r2SCAN run on CsNi3Sc12Ge3Te12 in P-62m finished: shear modulus = 16 GPa, Young's modulus = 41 GPa
r2SCAN run on Mn3GaGe4 in P-4n2 finished: shear modulus = 47 GPa, Young's modulus = 116 GPa
r2SCAN run on LaYCu6Ga4Rh4O24 in Fd-3 finished: shear modulus = 103 GPa, Young's modulus = 268 GPa
r2SCAN run on LiMgRhSn in F-43m finished: shear modulus = 48 GPa, Young's modulus = 124 GPa
r2SCAN+rVV10 run on Mg2Be6Te3Se5 in P1 finished: shear modulus = 33 GPa, Young's modulus = 85 GPa
r2SCAN+rVV10 run on ordered Cs0.5Li0.5I in Cmc2_1 finished: shear modulus = 7 GPa, Young's modulus = 17 GPa
r2SCAN run on LiAgHgSnS4 in I-4 finished: shear modulus = 15 GPa, Young's modulus = 40 GPa
r2SCAN+rVV10 run on PdSnTe3 in R-3m finished: shear modulus = 21 GPa, Young's modulus = 53 GPa
r2SCAN run on BaMg3Ga2Ge2O10ClF in P2_1 finished: shear modulus = 39 GPa, Young's modulus = 101 GPa
r2SCAN+rVV10 run on LiBa4B3N6 in Im-3m finished: shear modulus = 31 GPa, Young's modulus = 80 GPa
LDA run on Sc3HfC2 in P-3m1 finished: shear modulus = 59 GPa, Young's modulus = 146 GPa
r2SCAN run on Rh2AgSn in Fm-3m finished: shear modulus = 61 GPa, Young's modulus = 165 GPa